Calculated properties

Crystal  Symmetry  Functional  ΘD (elastic) [K]
rhombohedral CaNiCu2  #160  PBEsol  318.6
rhombohedral NiAuAl2  #160  PBEsol  288.7
orthorhombic Nb3WCN2  #44  PBEsol  606.3
cubic ScZn2  #227  PET-MAD-S 1.6 (machine-learned potential)  373.1
Sr4SSe3  P4/mmm  PBEsol  281.2
hexagonal LiBaSb  #187  PBEsol  224.7
monoclinic Cs2PbZn2Te4  #12  r2SCAN  151.7
orthorhombic Al3RhGa2  #71  PBEsol  361.9
orthorhombic W2Re  #65  PBEsol  371.4
hexagonal CaPdTe  #187  PBEsol  219.2
monoclinic Cu2HgSnSSe3  #8  PBEsol  216.8
orthorhombic ScVO4  #63  r2SCAN  548.2
VWCN  Amm2  PBEsol  759.5
Pb3SnTe4  C2/m  LDA  206.4
orthorhombic In2GaSb3  #44  PBEsol  210.4
B5N3P2  Imm2  PBEsol  1362
tetragonal PdCuAl2  #123  PBEsol  394.6
Rb2BeO2  I4/mmm  BEEF-vdW  209.2
tetragonal BVO4  #141  r2SCAN  1063
orthorhombic GaAl4N5  #44  PET-OMAD-S (machine-learned potential)  807.8
orthorhombic InB3P2As2  #38  r2SCAN  488.8
WMoGa  I4mm  HSE06  381.9
monoclinic GaAl3As2Bi2  #8  PET-OMAD-S (machine-learned potential)  231.6
monoclinic Cs2RbTlF4  #10  vdW-DF2  173.1